Crystal	Symmetry	Theory	Remark	Highest optical phonon frequency at Γ [cm-1]
Ta2ZnGe	Pmmm	PET-OMat-S (machine-learned potential)	without LO-TO splitting	226